Crystal, Functional, Shortest nearest-neighbor distance across the interface [Å], Interface dipole barrier [eV]
"R-3m PtCoO2(01-12) on P42/mnm SnO2(100), fit 4", r²SCAN+rVV10, 1.86, -1.12